Crystal & Space group & Case & Functional & Remark & Result \\
\hline
wurtzite ZnO & P63mc & Br on O's site, with the pure elements as reservoirs & HSE & not checked against measurements & formation energy ΔEf with the Fermi level at the center of the bandgap 1.74 eV; equilibrium charge state for a mid-gap Fermi level 1 e; defect formation energy at the valence band maximum (q = +1) 0.46 eV \\
zeta-niobium pentoxide & - & indium incorporated on the niobium sublattice (InNb), with the pure elements as reservoirs & r2SCAN with HSE06 band edges & not checked against measurements & formation energy ΔEf with the Fermi level at the center of the bandgap 6.17 eV; equilibrium charge state for a mid-gap Fermi level -2 e \\
tetragonal lead titanate & No. 99 & sodium incorporated on the lead sublattice (NaPb), with the pure elements as reservoirs & rev-vdW-DF2 with HSE06 band edges & not checked against measurements & formation energy ΔEf with the Fermi level at the center of the bandgap -1.10 eV; equilibrium charge state for a mid-gap Fermi level -1 e \\
t-zirconia & - & erbium incorporated on the zirconium sublattice (ErZr), with the pure elements as reservoirs & HSE & a hybrid suits this metal reservoir poorly; the guest's 4f shell is frozen; not checked against measurements & formation energy ΔEf with the Fermi level at the center of the bandgap 0.80 eV; equilibrium charge state for a mid-gap Fermi level -1 e; defect formation energy at the valence band maximum (q = -1) 3.67 eV \\